Calculated properties

Calculations on TaNb2Mn3 in P4/mmm with DFT-r2SCAN yield a states at Fermi level with spin-orbit coupling of 0.27 per eV per atom and a cohesive energy with spin-orbit coupling of 5.02 eV/atom.